Simulation summary

## amorphous In-Ga-Zn oxide (In:Ga:Zn = 10:1:1), O atom (bonded to 3 In and 1 Ga; 3.26 Å from the defect) at an O vacancy (charge 0; the missing O was bonded to 4 In; nearest metals In at 1.8 Å, In at 2.0 Å, In at 2.4 Å, In at 2.7 Å and In at 3.9 Å)
LAK on r2SCAN geometries results
remark: such values missed their lab check; a learned potential made the glass
¹⁷O quadrupolar coupling constant C_Q: -2.18 MHz

## amorphous In<sub>2</sub>O<sub>3</sub>, O atom (bonded to 3 In; to 4 In without the defect; 3.04 Å from the defect) at interstitial H (charge -1; as a hydroxyl; nearest metals In at 2.6 Å, In at 2.7 Å, In at 2.7 Å, In at 2.7 Å and In at 2.9 Å)
HSE06 on r2SCAN geometries results
remark: such values missed their lab check; a learned potential made the glass; it may ionize in a larger cell; metals trap two of the electrons, and in HSE06 such forms are almost never as stable as charge +1
¹⁷O quadrupolar coupling constant C_Q: 5.21 MHz

## amorphous 1:4:1 indium-gallium-zinc oxide, O atom (bonded to 3 Ga; 3.68 Å from the defect) at an O vacancy holding two H (charge 0; as two H on metals; the missing O was bonded to 1 In, 1 Ga and 2 Zn; nearest metals Zn at 1.9 Å, Zn at 2.0 Å, In at 2.2 Å, Ga at 2.3 Å and Ga at 3.6 Å)
HSE06 on r2SCAN geometries results
remark: such values missed their lab check; a learned potential made the glass; includes a lasting rearrangement of the glass
¹⁷O quadrupolar coupling constant C_Q: 3.66 MHz

## amorphous In-Ga-Zn oxide (In:Ga:Zn = 3:2:1), O atom (bonded to 3 In and 1 Ga; 2.99 Å from the defect) at interstitial H (charge -1; as H on metal; nearest metals In at 1.8 Å, In at 1.9 Å, Ga at 2.9 Å, Ga at 3.0 Å and Ga at 3.1 Å)
DFT (r2SCAN) results
remark: such values missed their lab check; a learned potential made the glass; usually not the lowest form at this charge; includes a lasting rearrangement of the glass
¹⁷O quadrupolar coupling constant C_Q: -1.99 MHz
quadrupolar asymmetry parameter η<sub>Q</sub>: 0.57

## amorphous 2:1:3 indium-gallium-zinc oxide, O atom (bonded to 1 In and 3 Zn; 2.57 Å from the defect) at interstitial H (charge -1; as H on metal; nearest metals Zn at 1.7 Å, Ga at 1.8 Å, In at 2.6 Å, Ga at 3.0 Å and Zn at 3.0 Å)
DFT (r2SCAN) results
remark: such values missed their lab check; a learned potential made the glass; usually not the lowest form at this charge
¹⁷O quadrupolar coupling constant C_Q: 3.09 MHz
quadrupolar asymmetry parameter η<sub>Q</sub>: 0.81

## amorphous gallium zinc oxide with an atomic Ga:Zn ratio of 1:1, O atom (bonded to 2 Ga and 1 Zn; to 3 Ga and 1 Zn without the defect; 3.12 Å from the defect) at an O vacancy (charge +2; the missing O was bonded to 2 Ga and 1 Zn; nearest metals Zn at 1.6 Å, Ga at 2.2 Å, Ga at 2.6 Å, Zn at 3.2 Å and Ga at 3.3 Å)
DFT (r2SCAN) results
remark: such values missed their lab check; a learned potential made the glass; includes a lasting rearrangement of the glass
¹⁷O quadrupolar coupling constant C_Q: 3.95 MHz
quadrupolar asymmetry parameter η<sub>Q</sub>: 0.81

## amorphous indium gallium oxide with an atomic In:Ga ratio of 2:1, O atom (bonded to 2 In and 2 Ga at 1.86 to 2.26 Å), defect-free, melt-quenched sample 8
r2SCAN with semicore states results
remark: such values missed their lab check; a learned potential made the glass
¹⁷O quadrupolar coupling constant C_Q: -2.44 MHz

## amorphous InGaZnO4, O atom (bonded to 2 In, 1 Ga and 1 Zn; 2.85 Å from the defect) at an O vacancy (charge +2; the missing O was bonded to 2 Ga and 1 Zn; nearest metals Zn at 2.1 Å, Ga at 2.4 Å, Zn at 2.9 Å, Ga at 2.9 Å and In at 3.1 Å)
LAK on r2SCAN geometries results
remark: such values missed their lab check; a learned potential made the glass
¹⁷O quadrupolar coupling constant C_Q: 2.77 MHz

## amorphous indium zinc oxide with an atomic In:Zn ratio of 5:1, O atom (bonded to 4 In at 2.07 to 2.26 Å), defect-free, melt-quenched sample 3
r2SCAN with semicore states results
remark: such values missed their lab check; a learned potential made the glass
¹⁷O quadrupolar coupling constant C_Q: -1.76 MHz

## amorphous gallium zinc oxide with an atomic Ga:Zn ratio of 1:5, O atom (bonded to 4 Zn; 3.81 Å from the defect) at interstitial H (charge -1; as a hydroxyl; nearest metals Zn at 2.3 Å, Zn at 2.5 Å, Zn at 2.8 Å, Zn at 3.0 Å and Zn at 3.4 Å)
HSE06 on r2SCAN geometries results
remark: such values missed their lab check; a learned potential made the glass; metals trap two of the electrons, and in HSE06 such forms are almost never as stable as charge +1; includes a lasting rearrangement of the glass
¹⁷O quadrupolar coupling constant C_Q: 5.32 MHz

## amorphous gallium zinc oxide with an atomic Ga:Zn ratio of 5:1, O atom (bonded to 2 Ga and 1 Zn; 3.47 Å from the defect) at an O vacancy holding two H (charge 0; as two H on metals; the missing O was bonded to 2 Ga and 1 Zn; nearest metals Ga at 1.7 Å, Ga at 1.9 Å, Zn at 2.0 Å, Ga at 3.0 Å and Ga at 3.2 Å)
DFT (r2SCAN) results
remark: such values missed their lab check; a learned potential made the glass
¹⁷O quadrupolar coupling constant C_Q: -5.50 MHz
quadrupolar asymmetry parameter η<sub>Q</sub>: 0.67

## amorphous In-Zn oxide (In:Zn = 1:5), O atom (bonded to 2 In and 2 Zn; 3.24 Å from the defect) at an O vacancy with one H 2.6 Å away (charge +1; as H on metal; the missing O was bonded to 1 In and 3 Zn; the metals nearest to the vacant site are Zn at 2.4 Å, Zn at 2.6 Å, Zn at 2.7 Å, In at 2.9 Å and Zn at 3.1 Å)
DFT (r2SCAN) results
remark: such values missed their lab check; a learned potential made the glass; includes a lasting rearrangement of the glass
¹⁷O quadrupolar coupling constant C_Q: 3.32 MHz
quadrupolar asymmetry parameter η<sub>Q</sub>: 0.54

## amorphous 1:1:4 indium-gallium-zinc oxide, O atom (bonded to 2 In and 2 Zn at 1.92 to 2.21 Å), defect-free, melt-quenched sample 6
r2SCAN with semicore states results
remark: such values missed their lab check; a learned potential made the glass
¹⁷O quadrupolar coupling constant C_Q: 1.96 MHz

## amorphous 1:2:1 indium-gallium-zinc oxide, O atom (bonded to 1 In and 2 Ga at 1.85 to 2.09 Å), defect-free, melt-quenched sample 8
LAK on r2SCAN geometries results
remark: such values missed their lab check; a learned potential made the glass
¹⁷O quadrupolar coupling constant C_Q: 4.82 MHz

## amorphous 4:1:1 indium-gallium-zinc oxide, O atom (bonded to 2 In and 1 Ga; 3.01 Å from the defect) at an O vacancy holding one H (charge +1; as H on metal; the missing O was bonded to 3 In and 1 Zn; nearest metals In at 2.2 Å, In at 2.3 Å, Zn at 2.5 Å, In at 2.6 Å and Ga at 3.3 Å)
HSE06 on r2SCAN geometries results
remark: such values missed their lab check; a learned potential made the glass
¹⁷O quadrupolar coupling constant C_Q: 5.05 MHz

## amorphous 2:3:1 indium-gallium-zinc oxide, O atom (bonded to 1 In, 1 Ga and 1 Zn; 3.28 Å from the defect) at an O vacancy with one H 3.9 Å away (charge -1; as H on metal; the missing O was bonded to 1 In, 2 Ga and 1 Zn; the metals nearest to the vacant site are Zn at 1.5 Å, Ga at 1.8 Å, Ga at 2.1 Å, Zn at 2.6 Å and In at 3.6 Å)
DFT (r2SCAN) results
remark: such values missed their lab check; a learned potential made the glass; metals trap two of the electrons, and in HSE06 such forms are almost never as stable as charge +1
¹⁷O quadrupolar coupling constant C_Q: 5.56 MHz
quadrupolar asymmetry parameter η<sub>Q</sub>: 0.39